Simulation summary

Formula  Space group  System  Functional  Result  measured
tetragonal AgBiOS  P4/nmm, tetragonal  -  r2SCAN+rVV10  ρ 8.63 g/cc; E_hull (compound itself excluded from the hull) 0 meV atom⁻¹; atomisation energy per atom 3.66 eV per atom  -
orthorhombic KBiO₂  Fdd2, orthorhombic  -  r2SCAN+rVV10  ρ 6.39 g/cc; atomisation energy per atom 3.77 eV per atom  -
cubic NbAl  Fd3̄m, cubic  -  DFT-PBE  ρ 5.91 g/cc; atomisation energy per atom 5.28 eV per atom; DOS at EF 0.71 per eV per atom  -
NaVW2O8  P2  -  r2SCAN+U  ρ 6.92 g/cc; E_hull (compound itself excluded from the hull) 13 meV atom⁻¹  -
1T-tantalum diselenide  -  -  DFT-PBE  ρ 7.70 g/cc; E_hull (compound itself excluded from the hull) 21 meV atom⁻¹; atomisation energy per atom 5.26 eV per atom; DOS at EF 0.58 per eV per atom  density = 8.569 g/cm³ (1T)
triclinic Ra₃Al₂O₆  P1̄, triclinic  -  DFT-r2SCAN  ρ 6.50 g/cc; E_hull (compound itself excluded from the hull) 13 meV atom⁻¹; atomisation energy per atom 5.59 eV per atom  -
Na2CrF4  P21/c  -  r2SCAN+U  ρ 3.26 g/cc  -
triclinic WICl  P1̄, triclinic  no spin  r2SCAN+rVV10  ρ 6.99 g/cc; atomisation energy per atom 4.28 eV per atom  -
hexagonal zinc cyanamide  P6₃/mmc, hexagonal  -  DFT-r2SCAN  ρ 4.13 g/cc; E_hull (compound itself excluded from the hull) 62 meV atom⁻¹; atomisation energy per atom 4.75 eV per atom  -
Ca2PdCuAs2  P-6m2  -  DFT-r2SCAN  ρ 5.34 g/cc; E_hull (compound itself excluded from the hull) 1 meV atom⁻¹; atomisation energy per atom 3.98 eV per atom; DOS at EF 0.22 per eV per atom  -
CsKSn2  P42/n  -  DFT-r2SCAN  ρ 3.37 g/cc; E_hull (compound itself excluded from the hull) 196 meV atom⁻¹; atomisation energy per atom 2.21 eV per atom  -
monoclinic potassium hexachlorotantalate(IV)  P2₁/c, monoclinic  -  r2SCAN+rVV10  ρ 3.29 g/cc; E_hull (compound itself excluded from the hull) 1 meV atom⁻¹; atomisation energy per atom 3.96 eV per atom  K2TaCl6 (phase not stated): density = 3.017 g/cm³
rhombohedral bismuth manganite  R3c, rhombohedral  -  DFT-r2SCAN  ρ 8.44 g/cc; E_hull (compound itself excluded from the hull) 36 meV atom⁻¹; atomisation energy per atom 4.48 eV per atom; DOS at EF 0.14 per eV per atom  BiMnO3 (perovskite): density = 8.43 g/cm³ (from unit-cell volume)
Sc6BeP2  P-62m  -  DFT-r2SCAN  ρ 3.31 g/cc; atomisation energy per atom 4.63 eV per atom; DOS at EF 0.418 per eV per atom  -
Na2AgSbBr6  C2/m  -  r2SCAN+rVV10  ρ 4.35 g/cc; E_hull (compound itself excluded from the hull) 16 meV atom⁻¹; atomisation energy per atom 2.77 eV per atom  -
orthorhombic Ti₂Ga₂Al₃Ge  C222, orthorhombic  -  DFT-r2SCAN  ρ 5.22 g/cc; E_hull (compound itself excluded from the hull) 15 meV atom⁻¹; atomisation energy per atom 4.14 eV per atom; DOS at EF 0.27 per eV per atom  -